DFT-PBEsol predicts that Sr$_2$MgB$_2$S$_6$ (C2/m) has a density of 3.047 g/cm³, a mean distance to the nearest neighbour of 2.092 Å, a lattice constant a of 10.97 Å, a lattice constant b of 6.310 Å, a lattice constant c of 7.375 Å and a β of the conventional cell of 118.0 °. DFT (r2SCAN) predicts that B2 LuIr ((001) biaxial strain, ε = -0.5%) has a density of 16.43 g/cm³, a mean distance to the nearest neighbour of 2.889 Å, a shortest distance from Ir to its first shell of neighbours of 2.889 Å, a longest distance from Ir to its first shell of neighbours of 2.889 Å and a strain normal to the (001) plane of 0.412 %.